Simulation summary

Zr2Nb2C3 (space group C2/m) | r2SCAN meta-GGA | unit-cell parameter a: 10.96 Å | b lattice parameter: 3.273 Å | cell parameter along the c axis: 5.547 Å | theoretical density: 6.951 g/cm³ | average distance from each atom to its closest neighbor: 2.208 Å | angle β between the conventional lattice vectors a and c: 104.0 deg
FePt2Ni (space group I-4m2) | PET-OMat-S (machine-learned potential) (remark: without LO-TO splitting) | highest-frequency Γ mode without LO–TO splitting: 213 1/cm
NaIrS2 (space group P-3m1), (11-20) surface, 9.1 Å film | PET-OMat-S+D3(BJ) (machine-learned potential) | surface energy σ: 1.46 J m⁻²
Y5ZrSb6 (space group C2/m), (010) facet, thickness t = 12.8 Å | DFT (PBEsol) | WF: 3.69 eV